Calculated properties

We ran r2SCAN+rVV10 on ammonium pentaborate tetrahydrate (NH<sub>4</sub>B<sub>5</sub>O<sub>6</sub>(OH)<sub>4</sub>·2H<sub>2</sub>O) in Aea2 and found that its main component V<sub>zz</sub> of the EFG tensor at N is -0.28 ×10²¹ V/m², its η of the EFG at N is 0.35, its magnitude of the N quadrupole coupling constant is 0.138 MHz and its highest zero-field quadrupole resonance frequency of the N nuclei is 0.116 MHz.
When HfTaB<sub>4</sub> in P6/mmm is calculated with r2SCAN meta-GGA, the per-atom electron population of the occupied Hf(5d) states is 3.1, the normalized first moment of the occupied Hf 5d projected density of states about E<sub>F</sub> is -4.81 eV, the per-atom electron population of the occupied Ta(5d) states is 3.9, the normalized first moment of the occupied Ta 5d projected density of states about E<sub>F</sub> is -4.97 eV, the per-atom electron population of the occupied B(2p) states is 2.5 and the normalized first moment of the occupied B 2p projected density of states about E<sub>F</sub> is -6.30 eV.
When EuTiO3Cl in C2/m is calculated with r2SCAN meta-GGA, the main component V<sub>zz</sub> of the EFG tensor at Ti is 3.68 ×10²¹ V/m², the η of the EFG at Ti is 0.47, the magnitude of the Ti quadrupole coupling constant is 22.0 MHz, the highest zero-field quadrupole resonance frequency of the Ti nuclei is 4.60 MHz, the main component V<sub>zz</sub> of the EFG tensor at Cl is 2.42 ×10²¹ V/m² and the η of the EFG at Cl is 0.62.
We ran r2SCAN meta-GGA on Ti<sub>3</sub>TaGa<sub>2</sub>C<sub>2</sub> in P3m1 and found that its partial DOS of Ti 3d states at E<sub>F</sub> per eV and Ti atom is 0.62, its partial DOS of Ta 5d states at E<sub>F</sub> per eV and Ta atom is 0.64, its partial DOS of Ga 4s states at E<sub>F</sub> per eV and Ga atom is 0.017, its partial DOS of Ga 4p states at E<sub>F</sub> per eV and Ga atom is 0.13 and its partial DOS of C 2p states at E<sub>F</sub> per eV and C atom is 0.028.
We ran r2SCAN meta-GGA on ZrPtGa<sub>2</sub> in Cmcm and found that its electronic density of states N(E<sub>F</sub>) with SO coupling is 0.32 per eV per atom.
We ran r2SCAN meta-GGA on ZrCoZn11 in C2/m and found that its average Bader volume of Zr is 16.1 Å^3, its average Bader volume of Co is 13.1 Å^3 and its average Bader volume of Zn is 14.2 Å^3.
We ran r2SCAN meta-GGA on tetragonal Sc4IrBi2 in I4/mcm and found that its electronic density of states N(E<sub>F</sub>) with SO coupling is 0.58 per eV per atom.
We ran r2SCAN+U+rVV10 on C<sub>4</sub>H<sub>20</sub>Cl<sub>4</sub>CoN<sub>2</sub>O<sub>4</sub> in P-1 and found that its 11 component of the elastic stiffness tensor in Voigt notation is 43.3 GPa, its 12 component of the elastic stiffness tensor in Voigt notation is 8.5 GPa, its 13 component of the elastic stiffness tensor in Voigt notation is 12.9 GPa, its 22 component of the elastic stiffness tensor in Voigt notation is 34.4 GPa, its 23 component of the elastic stiffness tensor in Voigt notation is 10.5 GPa and its 33 component of the elastic stiffness tensor in Voigt notation is 42.7 GPa.